Calculated properties

At the hybrid DFT (HSE06) level, a defect pair of a monovacancy and a monovacancy in diamond cubic silicon [Fd-3m] (charge +1, spin 1/2, about C2h symmetry, nucleus: Si with 4 Si at 2.35 to 2.38 Å, 3.81 Å from the atom with the most spin, mean of 4 alike) (remark: the ground state is unsure; not the lowest state that a search found; the isotropic part lacks core polarization) shows an A_iso(²⁹Si) of -15.5 MHz and an A_dip(²⁹Si) (A∥ = A_iso + 2A_dip) of -1.59 MHz.